First-principles data

vdW-DF3-opt1 predicts that Sc2SrS2Se2 in Cccm has an E_f of -1.8 eV atom⁻¹.
PBEsol gives Ga4Se3S2 in C2/m an E_f of -0.5 eV atom⁻¹.